Calculated properties

K3OCl (R-3c); HSE06 hybrid DFT; calculated band gap 2.4 eV
RbMo3O8 (P-3m1); HSE06 hybrid DFT; calculated band gap 2.1 eV
BaV3S6 (P-31m); r2SCAN meta-GGA; calculated band gap 0.0 eV
Ca5Y2Ge2Si8 (Amm2); r2SCAN meta-GGA; calculated band gap 0.0 eV
NbBr5 (P-1); HSE06+D3; calculated band gap 2.4 eV; vs measured: NbBr5 (phase not stated): band gap 2.0 eV
PBr4 (R-3m); HSE06 hybrid DFT; calculated band gap 2.3 eV
(H3O)Cs3(SO4)2·H2O (Cm); r2SCAN meta-GGA; calculated band gap 5.1 eV
MoTcO5 (Pnma); r²SCAN+U; calculated band gap 0.3 eV
PtSc2TcO6 (Cmmm); HSE06 hybrid DFT; calculated band gap 1.5 eV
Sn (P6122); DFT (PBE); calculated band gap 0.5 eV; vs measured: Sn (α, Fd-3m): band gap 0.0 eV (0 K)
Rb2Be2O3 (Cmce); r²SCAN+rVV10; calculated band gap 3.7 eV
Te2S7 (C2); DD-r²SCANH with spin-orbit coupling; calculated band gap 2.5 eV
Cu2SnTe3 (Imm2); HSE06 hybrid DFT; calculated band gap 0.1 eV
Hg5O2I2 (P-1); r²SCAN+D4; calculated band gap 0.7 eV
CuFe2O2Cl4 (P42/m); r²SCAN+rVV10; calculated band gap 0.8 eV
ordered Cs0.5Li0.5Pb (Fd-3m); HSE06 hybrid DFT; calculated band gap 0.1 eV